First-principles data

rev-vdW-DF2 run on Ta2TiMoS8 (space group Pmm2), -0.5% biaxial strain in the (010) plane finished: theoretical energy band gap = 0.00 eV